First-principles data

DD-PBE0 on HSE06 geometries predicts that a technetium dopant on a gallium site in wurtzite GaN (space group P6_3mc) (charge q = +2, electron spin 1, symmetry ≈ C_3v) has a net spin magnetization summed over all Ga sites of 0.16 electrons, a net spin magnetization summed over all N sites of 0.43 electrons and a net spin magnetization summed over all Tc sites of 1.42 electrons.